Computed values

Calculations on a neutral iron monovacancy (V(Fe)) in cubic Fe13Si3 (No. 221) (in the iron-rich limit) with r2SCAN yield a ΔEf of 1.04 eV.
With r2SCAN0, we obtain for triclinic Y16Al15VO48 (No. 2) a formation energy from the elements of -3.70 eV atom⁻¹.
With r2SCAN+rVV10, we obtain for tetragonal NaLaS2 (No. 141) a ρ_calc of 3.73 g/cc, a ΔE vs. competing phases of -42 meV per atom and a cohesive energy of 5.01 eV atom⁻¹.
Calculations on the (110) surface plane of body-centered cubic Nb with RPA, on RPBE's structures yield a CO adsorption energy (RPA) of -2.15 eV.
Experiment gives In2Ge2O7 (C2/m) a band gap of 4.43 eV. With evGW0 from r2SCAN, we obtain for monoclinic In2Ge2O7 a minimum direct band gap (evGW0) of 4.80 eV.
Calculations on arsenopyrite-type RuSbS with the study of doping limits (r2SCAN, against HSE06's band edges) yield an n-type Fermi-level pinning position below the conduction band edge of -0.20 eV and a p-type Fermi level limit above Ev of -0.39 eV.
With r2SCAN+rVV10, we obtain for triclinic AgBi24Te23Se24 (No. 1) a net magnetization of 0.00 Bohr magnetons per atom.
Calculations on the (100) surface of ZrTa3C4 (I4/mmm) (slab: large) with r2SCAN yield a r²SCAN ΔE_ads(H) of 0.01 eV.
With HSE06, we obtain for monoclinic HfZrSeS5 (No. 6) a calculated direct band gap of 1.91 eV and a calculated band gap in the presence of spin-orbit coupling of 1.80 eV.
Calculations on trigonal YIr2O6 (No. 162) with r2SCAN yield an average volume per atom of 12.5 Å3/atom.
Calculations on orthorhombic Y3O4Br (No. 63) with HSE06 yield a calculated direct band gap of 5.82 eV, a calculated band gap in the presence of spin-orbit coupling of 5.81 eV, a ρ_calc of 4.95 g/cc and a ΔE vs. competing phases of 0 meV per atom.
With r2SCAN+U, we obtain for triclinic La16Ni7FeIr8O48 (No. 2) (remark: the magnetic order is undecided) a net magnetization of 0.03 Bohr magnetons per atom.